[HSE06 on r2SCAN geometries] amorphous InGaZnO4 (cooled at 270 K/ps), O atom (bonded to 1 In, 2 Ga and 1 Zn at 1.91 to 2.25 Å), defect-free, quenched sample 5 (remark: such values missed their lab check; a learned potential made the glass; the sign means little, as η is near 1): quadrupole coupling C_Q of ¹⁷O = -2.31 MHz
[HISS] molecule of O2 occupying an interstice in an amorphous oxide of Ga and Zn in the atomic ratio 1:1, adjacent to a void, where the charge 0 state is a triplet O2 molecule with one O bound to Zn (2.39 Å) and one bound to no metal (remark: a learned potential made the glass; not checked against measurements, and a related check on crystals missed; one site in one model): transition level below conduction band (0/-2) = 1.48 eV, transition level below conduction band (0/-1) = 1.36 eV, transition level below conduction band (-1/-2) = 1.61 eV
[HSE06-D3(BJ)//r2SCAN+rVV10] β-ZrF4 (-111) surface, reaction Zr* + 4 F* + 3 SiBr4(g) → Zr vacancy + ZrFBr3(g) + 3 SiFBr3(g) at a top Zr atom (originally bonded to 6 F), surface area of 1.80 nm² per cell (remark: r2SCAN+rVV10 missed its lab check on which materials etch): overall reaction energy per atom removed = 1.54 eV
[RPBE] P-doped (10-11)[1-210] symmetric tilt GB in hcp Ru, area per solute atom of 0.66 nm² (remark: only its sign in r2SCAN was checked against measurements): Rice-Wang change in the work of separation per solute atom (negative if embrittling) (solute at its most stable site on either fracture surface) = -2.08 eV
[HSE06 ΔSCF] a-SiO2 on a-InGaZnO4 (model 2), Si atom (bonded to 3 O at 1.62 to 1.64 Å and 1 In at 2.65 Å; 1.3 Å from the defect's centre; 1.2 Å into the amorphous SiO2 from the interface) at an O vacancy (charge 0; 0.4 Å into the amorphous SiO2 from the interface) in a stack (remark: atoms' shifts narrowly missed their lab check; one small model of the interface; includes a wider rearrangement of the stack; the frozen core made Si's shifts 12% too large in test molecules): core-level Si 2p binding-energy shift (relative to the mean line inside the amorphous SiO2 without the defect) = -1.08 eV
[ωB97M-V/SMD//B3LYP-D4] second transition state in the aqueous cleavage of the Si-N bond of SiH(NH2)2-NHSiH3 (a cluster model of hydrogen-rich nitride or polysilazane) by water, 3 further explicit waters, in pure water, associative path; at this point: H transfer: Si-N Wiberg bond order (bond to the leaving group) = 0.51, intrinsic atomic orbital charge on the central Si = 1.52 e, intrinsic atomic orbital charge on the leaving N = -1.03 e
[PBE0-D3(BJ)//ωB97X-D3(BJ)] reactant complex of the gas-phase reaction Zr(N(CH3)2)4 + cyclo[OSiH2OSiH2] → Zr(OSiH2OSiH2N(CH3)2)(N(CH3)2)3, singlet; second reactant: a molecular model of a siloxane ring of two Si; surface modeled: silica (remark: not checked against measurements): enthalpy at 298 K relative to the separated reactants = -79.0 kJ/mol
[transition-state theory on rev-vdW-DF2//r2SCAN+rVV10 (no better than guessing on published processes)] bare Cu(111) versus methylated amorphous SiO2 (a model of SiOCH), with 2.8 Si-CH3 and 1.4 OH per nm², initial uptake of bis(diethylamino)silane after the inhibitor (dimethylamino)trimethylsilane (100 Pa; a full layer wherever it stays), precursor at 10 Pa (remark: this method missed its lab check on sticking probabilities; first steps on ideal surfaces, not a film's selectivity; one patch of a glass that a learned potential made; the slab may have a lower form; this approach missed its lab check on selectivity; uptake on Cu(111) may be too high; uptake on SiOCH is rough): log10 of the uptake rate on Cu(111) over that on SiOCH (150 °C) = 12.9, log10 of the uptake rate on Cu(111) over that on SiOCH (250 °C) = 11.9, log10 of the uptake rate on Cu(111) over that on SiOCH (350 °C) = 11.2
[DD-r2SCAN] m-hafnium dioxide, (F_O + Ti_Hf) complex, ground-state structure at each charge state q (remark: the supercell may bias an open shell's anisotropy; not checked against measurements): slope of the formation energy with tensile biaxial strain in the (001) plane (charge 0) = 41 meV/%, slope of the formation energy with tensile strain under uniaxial stress along [100] (charge 0) = -3 meV/%
[CCSD(T)//ωB97X-D3(BJ)] gaseous RuEt(CO), name: carbonyl(ethyl)ruthenium (remark: not checked against measurements; a ground state's spin is unsure): adiabatic ionization energy (the cation is rearranged) = 6.90 eV, adiabatic electron affinity = 1.16 eV, anion vertical detachment energy = 1.16 eV
[rev-vdW-DF2//r2SCAN+rVV10] fluorinated β-Ga2O3(010) with 11.6×10¹⁴ F/cm², reaction Ga* + F* + SiI4(g) → GaI* + SiFI3(g) at a top Ga atom (originally bonded to 3 F and 2 O), surface area of 1.37 nm² per cell (remark: not checked against measurements; the surface is metastable, as it has a lower form): reaction energy of the ligand's uptake = -1.25 eV
[DFT (r2SCAN)] 2H-tungsten diselenide, (N_Se + Ta_W) complex, 2H polytype, at the measured lattice, charge -1, Cs symmetry, local vibrational mode: the highest of 4: harmonic wavenumber = 599 cm-1, harmonic wavenumber (¹⁵N in place of ¹⁴N at the defect's N) = 580 cm-1